{"compound": "Cs6OPo2", "space_group": "P-3m1", "method": "HSE06", "theoretical electronic band gap [eV]": 2.2}
{"compound": "HfWSe2Te2", "space_group": "P3m1", "method": "rVV10", "atomic volume [Å3/atom]": 26}
{"compound": "LiGeN", "space_group": "P6_3mc", "method": "DD-r²SCANH", "theoretical min. direct gap [eV]": 3.497}
{"compound": "L12 Pt3In", "space_group": "Pm-3m", "method": "PET-OMAD-S (machine-learned potential)", "formation enthalpy [eV/atom]": -0.4}
{"compound": "NiAs-type magnesium telluride", "system": "+3% biaxial strain in the (11-20) plane, other dimensions held", "method": "AM05", "remark": "without LO-TO splitting", "highest-frequency Γ mode without LO–TO splitting [cm⁻¹]": 284}
{"compound": "Rb2NaIrCl6", "space_group": "Fm-3m", "method": "r2SCAN", "hole effective mass (harmonic mean over directions) [mₑ]": 2.341}
{"compound": "ZnAl3", "space_group": "I4/mmm", "method": "SevenNet-0 (machine-learned potential)", "single-crystal elastic constant C44 [GPa]": 9.54, "Hill-averaged Poisson ratio": 0.418, "longitudinal acoustic velocity (polycrystalline average) [km/s]": 4.675, "polycrystalline shear wave velocity [km/s]": 1.758, "θD from elastic constants [K]": 234.2}
{"compound": "Sn5S2Se3", "space_group": "R-3m", "method": "LDA", "theoretical electronic band gap [eV]": 0.0}
{"compound": "GaAlB2N4", "space_group": "R3m", "system": "-1% biaxial strain in the (0001) plane", "method": "r2SCAN", "atomic volume [Å3/atom]": 8}
{"compound": "KAg2PTe4", "space_group": "I-42m", "method": "r2SCAN", "remark": "doubtful: the gap is so narrow that the bands may be inverted", "hole effective mass (harmonic mean over directions) [mₑ]": 0.474}
{"compound": "Be2ZnCdSe4", "space_group": "Pc", "method": "r²SCAN+D3(BJ)", "electron effective mass [mₑ]": 0.20}
{"compound": "LuYO3", "space_group": "P2/m", "method": "HSE06", "theoretical electronic band gap [eV]": 5.6}
{"compound": "Na2SiP2", "space_group": "Ibam", "method": "PBEsol", "formation enthalpy [eV/atom]": -0.4}
{"compound": "Ti2TaAl3", "space_group": "P2/m", "method": "HSE06", "theoretical electronic band gap [eV]": 0.0}
{"compound": "Ag2HgSnS4", "space_group": "I-42m", "system": "+1% uniaxial strain along [001]", "method": "optB88-vdW", "lowest ω_opt(Γ) (< 0 if imaginary) [cm⁻¹]": 23.54}
{"compound": "In3Ga2As4Sb", "space_group": "R3m", "method": "PBEsol", "formation enthalpy [eV/atom]": -0.2}